oxygen-vacancy–hydrogen complex near the interface of an amorphous Al₂O₃ film on amorphous SiO₂, a-Al₂O₃ side of interface 1, d = 5.2 Å by HISS (remark: one site in one model; the glass itself may hold the carrier; includes a wider rearrangement of the stack; its depth differs with its charge; the same calculation in HSE06 missed its lab check) => transition level above valence band of amorphous Al2O3 (+1/-1) 5.87 eV
H interstitial near the Ge(001) interface with Al₂O₃, 2.2 Å into the Ge from interface 2, the lower (001) face of Ge against Al2O3, bonded to 1 O at charge +1, bonded to 1 Ge at charge -1 by HSE06 (remark: one site in one model; one charge is only metastable; its depth differs with its charge; this method missed its lab check) => transition level above valence band of amorphous Al2O3 (+1/-1) 3.22 eV, transition level below conduction band of amorphous Al2O3 (+1/-1) 2.21 eV